Cs2SiB4S9 [#5] by HSE06 -> calculated bandgap energy 3.34 eV
Ni2PtSi [#123] by HSE06 -> calculated bandgap energy 0.00 eV
AlNbO4 [#216] by HSE06 -> calculated bandgap energy 6.58 eV
Ce3AgSiS7 [P63] by HSE06 -> calculated bandgap energy 2.73 eV
SrCrCuAs2 [#119] by HSE06 -> calculated bandgap energy 0.00 eV
C10H18O4Sn2 [P-1] by HSE06 -> calculated bandgap energy 4.46 eV
Rh2TeO6 [#136] by HSE06 -> calculated bandgap energy 1.48 eV
C9H10CuN6O [#2] by HSE06 -> calculated bandgap energy 2.83 eV